Simulation summary

DFT (PBEsol) gives polar orthorhombic (Pca21) HfO2 with Sc on 6.25% of the cation sites and compensating vacancies on 1.56% of the O sites ((001) film at +1% biaxial strain, one quasi-random Hf30Sc2O63 cell, single domain, axis 1 the long one and 3 along the polarization as counted from fluorite) (remark: not checked against measurements) a C11 of 332 GPa, a C22 of 375 GPa, a C33 of 369 GPa, a C23 of 120 GPa, a C13 of 101 GPa and a C12 of 121 GPa.

DFT (PBEsol) predicts that cation-substituted wurtzite AlN with 25 Mg and 25 Zr atoms per 100 cation sites and the dopants filling neighboring c-plane layers one at a time (stress-free, Al24Mg12Zr12N48 cell, single domain) (remark: not checked against measurements) has a C11 of 254 GPa, a C12 of 108 GPa, a C13 of 116 GPa, a C33 of 215 GPa and a C44 of 56 GPa.

DFT (r2SCAN) gives wurtzite Al0.67Sc0.33N with Be on 12.5% of the cation sites and compensating vacancies on 4.17% of the N sites (stress-free, one quasi-random Al26Sc16Be6N46 cell, single domain) (remark: not checked against measurements) a C11 of 271 GPa, a C12 of 137 GPa, a C13 of 118 GPa, a C33 of 178 GPa and a C44 of 96 GPa.

r²SCAN+rVV10 predicts that ZrO2:Ca (Pca2₁, 3.12% cation-site substitution, 1.56% of O sites vacant for charge balance) ((001) film at +2% biaxial strain, one quasi-random Zr31CaO63 cell, single domain, axis 1 the long one and 3 along the polarization as counted from fluorite) (remark: not checked against measurements) has a C11 of 251 GPa, a C22 of 347 GPa, a C33 of 338 GPa, a C23 of 106 GPa, a C13 of 75 GPa and a C12 of 76 GPa.